With DFT-r2SCAN, we obtain for an a-SiO2/largely crystalline HfO2 stack with a dipole layer of SnO_x (remark: a learned potential made the glass) a threshold voltage shift of -0.005 V, a thickness increase of 2.793 Å and a relative energy per cation (crystalline oxide = 0) of 0.857 eV.